Simulation summary

compound; space group; theory; theoretical band gap Eg [eV]
SrCo3C4O12; No. 146; HSE06; 4.67